Computed values

cesium silver sulfide CsAg₃S₂ [No. 164] by HSEsol → theoretical minimum direct energy gap 3.15 eV, theoretical density 4.64 g/cm^3